At the PET-MAD-S 1.6 (machine-learned potential) level, Ti2WSi2 (space group P4/mbm) (remark: without LO-TO splitting) shows a highest phonon wavenumber at q = 0 (without LO–TO splitting) of 465 1/cm.
At the MACE-MPA-0 (machine-learned potential) level, Cu2HgIn2S5 (space group Cm) (remark: without LO-TO splitting) shows a highest phonon wavenumber at q = 0 (without LO–TO splitting) of 315 1/cm.
According to MACE-MPA-0 (machine-learned potential), CsRbO2Cl (space group Cm) (remark: without LO-TO splitting) has a highest phonon wavenumber at q = 0 (without LO–TO splitting) of 1121 1/cm.
At the MACE-MPA-0 (machine-learned potential) level, Rb2OsO4 (space group I-42m) (remark: doubtful: it relaxed to a cell whose proportions differ from the given one's by over 8%; without LO-TO splitting) shows a highest phonon wavenumber at q = 0 (without LO–TO splitting) of 848 1/cm.
According to PET-OMAD-S (machine-learned potential), ScRh2Si2 (space group I4/mmm) (remark: without LO-TO splitting) has a highest phonon wavenumber at q = 0 (without LO–TO splitting) of 518 1/cm.
According to DFT-PBEsol, Co2ZnSi (space group Fm-3m) (remark: without LO-TO splitting) has a highest phonon wavenumber at q = 0 (without LO–TO splitting) of 311 1/cm.
According to DFT-PBEsol, Ti3Co2 (space group P4/mmm) (remark: without LO-TO splitting) has a highest phonon wavenumber at q = 0 (without LO–TO splitting) of 305 1/cm.
According to DFT-PBEsol, AgBiF4 (space group P4/mmm) (remark: without LO-TO splitting) has a highest phonon wavenumber at q = 0 (without LO–TO splitting) of 361 1/cm.
At the DFT-PBEsol level, Hg2Zn3Se4Te (space group R3m) (remark: without LO-TO splitting) shows a highest phonon wavenumber at q = 0 (without LO–TO splitting) of 225 1/cm.
According to PET-MAD-S 1.6+D3(BJ) (machine-learned potential), Cu2HfS3 (space group C2/m) (remark: without LO-TO splitting) has a highest phonon wavenumber at q = 0 (without LO–TO splitting) of 370 1/cm.
According to SevenNet-0+D3(BJ) (machine-learned potential), Na3LaCl6 (space group R-3) (remark: without LO-TO splitting) has a highest phonon wavenumber at q = 0 (without LO–TO splitting) of 247 1/cm.
At the PET-OMat-S (machine-learned potential) level, YHfNi2Al4 (space group Amm2) (remark: without LO-TO splitting) shows a highest phonon wavenumber at q = 0 (without LO–TO splitting) of 389 1/cm.
At the DFT-PBEsol level, NbPt6Ni2 (space group C2/m) (remark: without LO-TO splitting) shows a highest phonon wavenumber at q = 0 (without LO–TO splitting) of 232 1/cm.
According to DFT-PBEsol, Sn2HgBi2 (space group P-1) (remark: without LO-TO splitting) has a highest phonon wavenumber at q = 0 (without LO–TO splitting) of 111 1/cm.
According to DFT-PBEsol, Nb2Au3 (space group I4/mmm) (remark: without LO-TO splitting) has a highest phonon wavenumber at q = 0 (without LO–TO splitting) of 204 1/cm.
At the DFT-PBEsol level, AgCu2Al4 (space group I4mm) (remark: without LO-TO splitting) shows a highest phonon wavenumber at q = 0 (without LO–TO splitting) of 272 1/cm.